Computed values

binary-encounter-Bethe (BEB) theory on Hartree-Fock orbitals with an ωB97M-V threshold gives gaseous dmap (name: 1-dimethylamino-2-propoxyl radical) (remark: not checked against measurements) a peak position of the electron-impact ionization cross section of 81 eV. binary-encounter-Bethe (BEB) theory on Hartree-Fock orbitals with an ωB97M-V threshold predicts that gaseous C2F5COF (name: pentafluoropropionyl fluoride) (remark: not checked against measurements) has a peak position of the electron-impact ionization cross section of 125 eV. binary-encounter-Bethe (BEB) theory on Hartree-Fock orbitals with an ωB97M-V threshold gives gaseous 4-MeC6H4NH2 (name: 4-methylaniline) (remark: not checked against measurements) a peak position of the electron-impact ionization cross section of 74 eV. binary-encounter-Bethe (BEB) theory on Hartree-Fock orbitals with an ωB97M-V threshold predicts that gaseous COCl2 (name: carbonyl chloride) (remark: not checked against measurements) has a peak position of the electron-impact ionization cross section of 82 eV. binary-encounter-Bethe (BEB) theory on Hartree-Fock orbitals with an ωB97M-V threshold predicts that gaseous Me-amd (name: the neutral radical of the N,N'-dimethylacetamidinato ligand) (remark: not checked against measurements) has a peak position of the electron-impact ionization cross section of 80 eV. binary-encounter-Bethe (BEB) theory on Hartree-Fock orbitals with an ωB97M-V threshold gives gaseous GaF2Cl (name: chlorodifluorogallium) (remark: not checked against measurements) a peak position of the electron-impact ionization cross section of 100 eV. binary-encounter-Bethe (BEB) theory on Hartree-Fock orbitals with an ωB97M-V threshold predicts that gaseous CH2=NH (name: methanimine) (remark: not checked against measurements) has a peak position of the electron-impact ionization cross section of 79 eV. binary-encounter-Bethe (BEB) theory on Hartree-Fock orbitals with an ωB97M-V threshold predicts that gaseous c-C4F8O (name: octafluorotetrahydrofuran) (remark: not checked against measurements; its ionization threshold is unsure) has a peak position of the electron-impact ionization cross section of 127 eV. binary-encounter-Bethe (BEB) theory on Hartree-Fock orbitals with an ωB97M-V threshold predicts that gaseous SnHF (name: fluorohydridotin) (remark: not checked against measurements) has a peak position of the electron-impact ionization cross section of 69 eV. binary-encounter-Bethe (BEB) theory on Hartree-Fock orbitals with an ωB97M-V threshold gives gaseous CF2Cl (name: chlorodifluoromethyl radical) (remark: not checked against measurements) a peak position of the electron-impact ionization cross section of 97 eV. binary-encounter-Bethe (BEB) theory on Hartree-Fock orbitals with an ωB97M-V threshold predicts that gaseous PhEt (name: ethylbenzene) (remark: not checked against measurements) has a peak position of the electron-impact ionization cross section of 74 eV. binary-encounter-Bethe (BEB) theory on Hartree-Fock orbitals with an ωB97M-V threshold predicts that gaseous SnHF2 (name: difluorohydridotin) (remark: not checked against measurements) has a peak position of the electron-impact ionization cross section of 92 eV.